First-principles data

Within DFT (PBE), AlN [P63/mmc] (NiAs-type before relaxation) is found to have an energy relative to the wurtzite structure of 321.2 meV/atom.
Within DFT (r2SCAN), cubic InN (remark: doubtful: it includes the strain energy of another functional's geometry) is found to have an energy relative to the wurtzite structure of 12.91 meV/atom.